Computed values

* cubic RhSb3 [Im-3, No. 204]: r²SCAN ε′(633 nm) 26, Im(ε) at 633 nm 29
* orthorhombic TeSe2 [Cmmm, No. 65]: r2SCAN+rVV10 ε′(633 nm) 15, Im(ε) at 633 nm 5.1
* monoclinic Ca2NiZn2 [C2/m, No. 12]: r²SCAN ε′(633 nm) -7.9, Im(ε) at 633 nm 13
* ScZr5Zn4 [P4/mmm]: r²SCAN ε′(633 nm) 3.4, Im(ε) at 633 nm 26
* Ti6GeTe2 [P-62m]: r²SCAN ε′(633 nm) -3.0, Im(ε) at 633 nm 22
* monoclinic Ta2RuRh [C2/m, No. 12]: r²SCAN ε′(633 nm) 3.7, Im(ε) at 633 nm 28
* cubic HfVFe4 [F-43m, No. 216]: r²SCAN ε′(633 nm) -3.6, Im(ε) at 633 nm 31
* hexagonal Zr6NiTe2 [P-62m, No. 189]: r²SCAN ε′(633 nm) 2.9, Im(ε) at 633 nm 21